| crystal | space group | case | method | remark | result |
|---|---|---|---|---|---|
| AgS$_{2}$Sc | P-3m1, #164 | Ag vacancy, at the chemical potential limit most favorable to the defect | r2SCAN with HSE06 band edges | - | formation energy with Fermi level at valence band top (charge 0) 0.74 eV; formation energy with Fermi level at valence band top (charge -1) 0.75 eV |
| spinel AgIn$_{5}$S$_{8}$ | - | Ag vacancy, at the chemical potential limit most favorable to the defect | r2SCAN with HSE06 band edges | - | formation energy with Fermi level at valence band top (charge +3) -0.27 eV; formation energy with Fermi level at valence band top (charge +2) 0.37 eV; formation energy with Fermi level at valence band top (charge +1) 0.97 eV; formation energy with Fermi level at valence band top (charge -1) 1.42 eV |
| BaRh$_{2}$Si$_{9}$ | C2/c, #15 | substitutional C impurity at the Si site, Wyckoff site 4e at 0, 0.75, 0.25, growth conditions giving the lowest defect formation energy | r2SCAN with HSE06 band edges | - | formation energy with Fermi level at valence band top (charge 0) 2.08 eV |
| Cu$_{2}$In$_{2}$S$_{3}$Se | C2, #5 | substitutional Mg impurity at the Cu site, at the chemical potential limit most favorable to the defect | r2SCAN with HSE06 band edges | - | formation energy with Fermi level at valence band top (charge +1) -0.35 eV; formation energy with Fermi level at valence band top (charge 0) 0.73 eV |
| zinc(II) selenide | - | substitutional Cr impurity at the Zn site, at the chemical potential limit most favorable to the defect | r2SCAN with HSE06 band edges | - | formation energy with Fermi level at valence band top (charge +2) 0.00 eV; formation energy with Fermi level at valence band top (charge +1) 0.03 eV; formation energy with Fermi level at valence band top (charge 0) 0.85 eV; formation energy with Fermi level at valence band top (charge -1) 2.88 eV |
| germanium(II) oxide | Pca2$_{1}$, #29 | substitutional Cl impurity at the O site, at the chemical potential limit most favorable to the defect | r2SCAN+rVV10 with HSE06 band edges | further charges may be stable | formation energy with Fermi level at valence band top (charge +1) 0.57 eV; formation energy with Fermi level at valence band top (charge 0) 2.20 eV; formation energy with Fermi level at valence band top (charge -1) 3.79 eV |
| ordered CdSe$_{0.8}$S$_{0.2}$ | P3m1, #156 | S vacancy, Wyckoff 1b, x = 1/3, y = 2/3, z = 0.02, at the chemical potential limit most favourable to the defect | r2SCAN+rVV10 with HSE06 band edges | further charges may be stable | formation energy with Fermi level at valence band top (charge +2) -0.30 eV; formation energy with Fermi level at valence band top (charge +1) 0.89 eV; formation energy with Fermi level at valence band top (charge 0) 1.06 eV |
| Bi$_{2}$O$_{2}$S$_{3}$Sr$_{2}$ | C2/m, #12 | substitutional N impurity at the O site, at the chemical potential limit most favorable to the defect | r2SCAN with HSE06 band edges | - | formation energy with Fermi level at valence band top (charge +3) 3.05 eV; formation energy with Fermi level at valence band top (charge +2) 3.48 eV; formation energy with Fermi level at valence band top (charge +1) 4.06 eV; formation energy with Fermi level at valence band top (charge 0) 3.69 eV; formation energy with Fermi level at valence band top (charge -1) 4.26 eV |